Calculated properties

[HSE06] Co2Al5 in P63/mmc, Mo substituting for Al (next to 6 Al and 6 Co), 1 in 20: density of states within about 0.4 eV of the Fermi energy = 0.249 states/eV per atom
[PBEsol] La6NO5 in C2/m: density of states within about 0.4 eV of the Fermi energy = 0.426 states/eV per atom
[PET-OMat-S (machine-learned potential)] SnGeSi4 in I-4m2, no. 119: bulk modulus B = 70 GPa
[PBEsol] titanium monosilicide (TiSi), (010)-cut slab, about 8 Å thick, with Hf for the outermost Ti: density of states within about 0.2 eV of the Fermi energy = 0.705 states/eV per atom
[PBEsol] (010) Ag2HgGeS3Te surface in Cm, no. 8, 4.0 Å film: CBM depth below vacuum = 4.13 eV
[r2SCAN] intermetallic Nb14WFe in P4/mmm, no. 123, neutral Fe(Nb) (site 1 of 5), 32-atom cell: density of states within about 0.4 eV of the Fermi energy = 1.050 states/eV per atom
[HSE06+D3(BJ)] ordered Hf0.5Ti0.5Se1.5Te0.5 in P2_1/m, no. 11, Ta(Ti), 1 in 4: density of states within about 0.4 eV of the Fermi energy = 0.285 states/eV per atom
[PET-OMAD-S (machine-learned potential)] cadmium beryllium selenide (CdBe2Se3) in Cc, no. 9: average volume per atom = 20.0 Å^3/atom
[PBEsol] fluorite-type AuIn2, Hf(In), 6.25% Hf: density of states within about 0.4 eV of the Fermi energy = 0.381 states/eV per atom
[r2SCAN+rVV10] Zr2TaSe5Te in Cm, no. 8: density of states within about 0.4 eV of the Fermi energy = 0.368 states/eV per atom
[PBEsol] intermetallic CaMgAl4 in F-43m, no. 216: density of states within about 0.4 eV of the Fermi energy = 0.540 states/eV per atom
[PBEsol] intermetallic CoNi in Pmmn, no. 59, neutral V(Co) (next to 5 Co and 7 Ni), 24-atom cell, Ni-rich: energy of formation = 1.88 eV
[r2SCAN+SOC] Hf2IrSi2 in P4/mbm, (100) surface, 9.3 Å film (remark: doubtful): density of states within about 0.2 eV of the Fermi energy = 0.349 states/eV per atom
[HSE06] yttrium sulfide (Y5S7) in C2/m, no. 12, P(S) (site 2 of 4), 1 in 21: substitutional energy = 1.74 eV
[HSE06] Ca5Ge3O11 in P-1, no. 2, Si(Ge) (site 3 of 3), 1 in 6: unit-cell edge length a = 6.973 angstrom, lattice parameter b = 6.981 angstrom, lattice constant c = 11.01 angstrom, ⟨d⟩ from the doped site to its 4 NNs = 1.644 angstrom, change in cell volume per atom = -0.864 %
[r2SCAN] Mn6IrCo in P-6m2, neutral Mn vacancy (site 2 of 2), 24-atom cell: avg. 1NN radial relaxation around the defect (+ outward, − inward) = -0.021 angstrom, maximum atomic displacement in the host lattice = 0.090 angstrom